Crystal  Space group  Case  Functional  Average distance from each atom to its closest neighbor [Å]  Vertical distance between the film's topmost and bottommost nuclei [Å]  Minimum nearest-neighbour distance [Å]
CoNiCu (1 1 0)  I4mm  3.5 Å thick  PBE  2.384  1.798  2.316